## RePt8 (I4/mmm), (301) surface
r2SCAN results
specific surface energy: 1.77 J/m^2

## NaSb4Te7 (No. 164)
r²SCAN+rVV10 results
average volume per atom: 32.1 Å³ per atom